DFT results

According to r²SCAN, O4TaW (space group P-421m) has a density of 10.29 g/cm³, a mean distance to the nearest neighbour of 1.995 Å, a lattice constant a of 4.931 Å, a lattice constant c of 5.691 Å and a mean distance from Ta to its 6 nearest neighbours of 2.065 Å.
At the PBEsol level, a Br_S center in Hf2SSe2Te (space group P3m1) (under +1.2% of biaxial strain in the (0001) plane (on the ordered crystal's own axes), 1 in 4) shows a density of states within about 0.4 eV of the Fermi level of 0.258 states/eV per atom.
At the PBEsol level, AlGeNa (space group P4/nmm) shows a density of states within about 0.2 eV of the Fermi level of 0.152 states/eV per atom.
At the HSE06@PBE level, a (010)-oriented surface of sinoite (disilicon dinitride oxide) (5.5 Å film) shows an electron affinity of 3.28 eV.